{"compound": "tetrataenite (FeNi)", "system": "(101) face, sites: 2", "method": "the study of adsorption in the RPA (on RPBE's orbitals and structures)", "RPA energy of CO bound to a single surface atom minus that at its lowest-energy other site [eV]": 0.25}
{"compound": "Ta2SiC", "space_group": "P63/mmc", "system": "(0001) surface", "method": "the study of adsorption in the RPA (on RPBE's orbitals and structures)", "RPA energy of CO bound to a single surface atom minus that at its lowest-energy other site [eV]": 0.45}
{"compound": "ZrPd5Si(001) surface", "space_group": "P4/mmm, no. 123", "method": "the study of adsorption in the RPA (on RPBE's orbitals and structures)", "RPA energy of CO bound to a single surface atom minus that at its lowest-energy other site [eV]": 0.22, "ΔE_RPA (top − best non-top site) for H adsorption [eV]": -0.17}
{"compound": "naldrettite (Pd2Sb)", "system": "(010) face", "method": "the study of adsorption in the RPA (on RPBE's orbitals and structures)", "RPA energy of CO bound to a single surface atom minus that at its lowest-energy other site [eV]": 0.04}